Computed values

Q: What does rev-vdW-DF2 give for Al(CH3) on Al/Rh-terminated RhAl(110) (remark: this method missed its lab check)?
A: The formation energy relative to Al(s), CH4(g) and H2(g) is -0.95 eV.

Q: What does PBE0-D3(BJ) give for gaseous InBr3(NHMe2)?
A: The permanent electric dipole moment is 6.02 D, the ε_HOMO is -8.03 eV, the calculated HOMO-LUMO energy gap is 6.19 eV, the E_ZPVE is 257.9 kJ/mol, the standard molar entropy at 298 K is 474 J/(mol K) and the harmonic wavenumber of the most intense infrared absorption is 265 cm⁻¹.

Task: estimate the r²SCAN with an RPA correction result for the intrinsic stacking fault on (111) in ZnS (F-43m) (remark: the same calculation in r2SCAN missed its lab check).
Answer: fault energy per unit area 7.1 mJ/m²

Q: What does r²SCAN+rVV10 give for a surface Rh atom (bonded to 9 Rh, and to Ge and Cl of the adsorbate; 0.1 Å above the adsorbate-free surface's top heavy atom; one of 2 alike) beside reacted GeCl4 (split into Ge (on Rh) and 4 × Cl (on Rh)) on pristine Rh(111) (coverage 1.01 × 10¹⁴ cm⁻²) (remark: other products may be lower)?
A: The shortest Rh-Rh bond distance is 2.68 Å, the largest bond length d(Rh–Rh) is 2.77 Å, the distance from surface Rh to the bonded Ge atom of the adsorbate is 2.46 Å and the distance from surface Rh to the bonded Cl atom of the adsorbate is 2.49 Å.

Q: What does ωB97M-V//ωB97X-D3(BJ) give for the gas-phase addition reaction of WOCl4 with H2 giving WH(OH)Cl4?
A: The Eckart tunneling correction factor for the highest transition state at 100 °C is 16, the Eckart tunneling correction factor for the highest transition state at 200 °C is 4, the Eckart tunneling correction factor for the highest transition state at 300 °C is 2.4 and the Eckart tunneling correction factor for the highest transition state at 400 °C is 1.8.

Task: estimate the RPBE result for SiO2 (P3121) (α-quartz structure, in uniaxial strain normal to (11-20), lateral lattice held).
Answer: true tensile stress at 24% strain 35.9 GPa and true tensile stress at 25.5% strain 36.4 GPa

Task: estimate the detailed balance with unit sticking on r²SCAN+rVV10//rev-vdW-DF2 result for SiCl4 adsorbed on Si-terminated NiSi2(111) (remark: the same calculation in rev-vdW-DF2 missed its lab check on binding energies).
Answer: desorption rate constant at 200 °C, log10(k/s⁻¹) 11.8, desorption rate constant at 300 °C, log10(k/s⁻¹) 12.4 and desorption rate constant at 400 °C, log10(k/s⁻¹) 12.8

Task: estimate the transition-state theory on r²SCAN+rVV10 result for MoCl5 adsorbed on a full inhibitor layer of aniline (bound by aniline → C6H6N* + H*; 2.7 per nm²) on clean NiSi(010) (Pnma setting, b the shortest axis) (1.13 nm² slab cell, gas phase at 10 Pa) (remark: not checked against measurements; the slab has a lower form; with estimated vibrations).
Answer: log₁₀ of the equilibrium fractional surface coverage of the undissociated molecule at 400 °C, reactions excluded 0.0

Task: estimate the harmonic transition-state theory on r²SCAN+rVV10//rev-vdW-DF2 result for the reaction step IrCl(CO)3* + Al(CH3CH(CH2)CH3)3* → Ir(CO)3* + Al(CH3CH(CH2)CH3)3Cl* on IrAl(110) with both Al and Ir in the terminating layer (remark: the same calculation in rev-vdW-DF2 missed its lab check on barriers; only an estimate, as no saddle converged).
Answer: log10 of the site-normalized forward rate constant in s⁻¹ at unit coverages, 200 °C 9.3, log10 of the site-normalized forward rate constant in s⁻¹ at unit coverages, 300 °C 9.8 and log10 of the site-normalized forward rate constant in s⁻¹ at unit coverages, 400 °C 10.2

Q: What does HSE06 hybrid DFT give for an interstitial K atom in ferroelectric orthorhombic hafnium oxide?
A: The r_min(K–O), charge state q = +1 is 2.26 Å and the r_min(K–O), charge state q = 0 is 2.26 Å.

Task: estimate the ωB97M-V//ωB97X-D3(BJ) result for gaseous InS⁺ (cation of: indium monosulfide).
Answer: ground-state spin multiplicity (2S + 1) 3

Q: What does LAK on r²SCAN geometries give for an O atom (neighbours Ga at 1.91 Å (which has 3 O), Zn at 1.95 Å (3 O), Zn at 1.97 Å (4 O), In at 2.35 Å (5 O); 2.85 Å from the defect) at an O vacancy (charge +1; the missing O was bonded to 1 In, 2 Ga and 1 Zn; nearest metals Ga at 1.9 Å, Ga at 2.1 Å, In at 2.3 Å, Zn at 2.5 Å and Ga at 2.9 Å) in amorphous InGaZnO4 of low density (4.75 g/cm³) (remark: not checked against measurements; a learned potential made the glass; this form is never the stable one in HSE06)?
A: The ¹⁷O a_iso is -94.0 MHz, the principal value of A(¹⁷O) with the smallest magnitude is -87.0 MHz, the oxygen-17 principal hyperfine parameter A of intermediate magnitude is -87.0 MHz and the ¹⁷O HFC tensor principal value of greatest magnitude is -109 MHz.

Q: What does r²SCAN on HSE06 geometries give for the complex formed by substitutional Al and an interstitial Fe atom in silicon (Si) (charge +1, spin 2, about Cs symmetry, nucleus: Si with 3 Si at 2.35 to 2.36 Å, 1 Al at 2.46 Å and 1 Fe at 2.80 Å, 2.8 Å from the atom with the most spin) (remark: the isotropic part lacks core polarization)?
A: The isotropic hyperfine interaction with the ²⁹Si nucleus is -10.5 MHz and the anisotropic ²⁹Si hyperfine constant b (A∥ = a + 2b) is -0.96 MHz.

Q: What does r²SCAN+rVV10 give for a short-circuited capacitor of tetragonal P4mm BaTiO3(001) with Co-terminated CoAl(001) electrodes (film: 17 cation layers, termination: TiO2, electrodes: CoAl (CsCl prototype) strained to the film, model: abrupt single-domain) (remark: not checked against measurements; carriers spilled into the film in r2SCAN+rVV10, so barriers and fields reflect a pinned band edge, not the interface)?
A: The out-of-plane zero-field polarization of the structure at the film center is 28.4 μC cm⁻² and the electric displacement field at the center of the film is 27.5 μC cm⁻².

Task: estimate the r²SCAN+rVV10 result for a freestanding (110)-oriented tetragonal Hf0.5Zr0.5O2 (P42/nmc) thin film with a thickness of 4 cation layers (hafnium and zirconium occupying alternate planes, nothing adsorbed, symmetry not allowed to lower, indexed using cell edges of 3.6, 3.6 and 5.2 Å) (remark: not checked against measurements; keeps its phase only while its symmetry is held).
Answer: longitudinal surface stress along the 5.06 Å edge of the surface cell (negative if compressive) 4.18 N/m, surface stress perpendicular to the 5.06 Å cell edge (tensile positive) 4.21 N/m and magnitude of the surface shear stress along the 5.06 Å cell edge 0.02 N/m

Task: estimate the DFT-LDA result for wurtzite Al0.75Sc0.25N with In on 4.17% of the cation sites (stress-free, one quasi-random Al34Sc12In2N48 cell, single domain) (remark: the same calculation in r2SCAN+rVV10 missed its lab check).
Answer: piezoelectric charge constant d33 16.9 pm/V, piezoelectric charge constant d31 -6.4 pm/V, piezoelectric charge constant d15 -3.2 pm/V and d33,f of a substrate-clamped film along the c axis 9.74 pm/V